First-principles data

LDA run on InSbS in C2/m, free-standing 2D crystal, 4 layers finished: electron affinity = 4.28 eV